DFT results

*Al(CH3)F2 → *Al(CH3)F + *F over W(110) was studied in harmonic transition-state theory on RPBE//rev-vdW-DF2, where its log10 of the forward rate constant in s⁻¹ (200 °C) equals 7.3, its log10 of the forward rate constant in s⁻¹ (300 °C) equals 8.3, its log10 of the forward rate constant in s⁻¹ (400 °C) equals 9.0, its log10 of the backward rate constant in s⁻¹ (300 °C, per site at unit coverages) equals 11.8 and its log10 of the reaction probability per collision from the gas (300 °C) equals -0.2.

Within r2SCAN on r2SCAN+rVV10 geometries, one NO molecule in vitreous Si4O5N2 (bottleneck of one simulation cell, ring of 7 Si + 3 N + 4 O, centred 2.13 Å from the closest atom of the pristine glass, closest contact N···O 2.39 Å) (remark: not checked against measurements; a learned potential made the glass; the search can miss sites where the gas takes an electron or reacts) is found to have a barrier to permeation (highest point of the easiest path through the glass, relative to the free gas) of 1.95 eV and a barrier to diffusion (highest point of the easiest path through the glass, relative to the lowest site) of 1.96 eV.

Within ωB97M-V/SMD//B3LYP-D4, the ethylenediamine-assisted Si–O hydrolysis step in the aqueous etching of SiO2 (modeled by the Si(OH)2F-OSiH3 cluster) (1 M etchant, 3 more waters treated explicitly, associative channel) (remark: this method missed its lab check) is found to have a Gibbs energy barrier at 25 °C (largest rise from the reactants or any minimum reached first) of 41.4 kJ/mol, a log10 of the Eyring rate per bond in s⁻¹ (25 °C, 1 mol/L of etchant) of 5.5 and a log10 of the second-order Eyring rate constant per bond in L mol⁻¹ s⁻¹ (25 °C, dilute limit) of 6.8.

A Zn atom (neighbours O at 1.95, 1.96 and 1.98 Å; H at 1.70 Å; nearest metal Zn at 2.86 Å; 1.7 Å from the defect) at an O vacancy holding one H (charge +1; as H on metal; the missing O was bonded to 4 Zn; nearest metals Zn at 1.9 Å, Zn at 2.1 Å, Zn at 2.4 Å, Zn at 2.8 Å and Zn at 2.9 Å) in a-InGaZnO (In:Ga:Zn = 1:1:4) was studied in LAK on r2SCAN geometries (remark: such values missed their lab check; a learned potential made the glass), where its quadrupole coupling C_Q of ⁶⁷Zn equals -5.9 MHz and its field-gradient asymmetry η equals 0.59.

Within RPBE on r2SCAN geometries, B interstitial at the (111) ISF in rhodium metal (space group Fm-3m) (remark: not checked against measurements) is found to have a segregation energy (on the lowest site in the fault, negative if bound) of 0.226 eV and a segregation energy (on the lowest site near the fault, negative if bound) of 0.017 eV.

A C atom (bonded to 3 H and Si; one of 2 alike) of intact adsorbed SiMe2(NMe2)2 on bare monoclinic HfO2(-111) (coverage 0.76 per nm²) was studied in r2SCAN ΔSCF on r2SCAN+rVV10 geometries (remark: not checked against measurements; at best metastable, as a reacted form is lower), where its core-level C 1s binding-energy shift (relative to C bonded to 3 H and Si in gaseous SiMe2(NMe2)2) equals -0.01 eV, its initial-state part of the C 1s shift (relative to C bonded to 3 H and Si in gaseous SiMe2(NMe2)2) equals 1.03 eV and its final-state (screening) part of the C 1s shift (relative to C bonded to 3 H and Si in gaseous SiMe2(NMe2)2) equals -1.04 eV.

The etch step (*O)3SiCl + HF(g) + H2O(g) → (*O)2SiClF + *OH + H2O(g) (HF breaking the Si-O back bond, with H2O as the proton's relay) on hydroxylated α-cristobalite SiO2(101) (4.9 OH/nm², single silanols) (1.63 nm² surface cell) was studied in rev-vdW-DF2//r2SCAN+rVV10 (remark: not checked against measurements), where its co-adsorption energy of both molecules before reaction (negative if bound) equals -1.31 eV, its reaction energy (from the separated reactants to the separated products) equals 0.31 eV, its reaction energy (from the separated reactants to the separated products, at the best site found) equals -0.36 eV and its reaction energy (from the separated reactants to the adsorbed products, before desorption) equals -0.16 eV.

lone scandium atom on a free-standing one-layer 1H-TaS2 membrane with one vacant S column (two S atoms missing) was studied in r2SCAN+rVV10 on rev-vdW-DF2 geometries (remark: not checked against measurements; noisy, as this method makes the sheet falsely magnetic), where its barrier to pass through the sheet from where it lands equals 2.87 eV.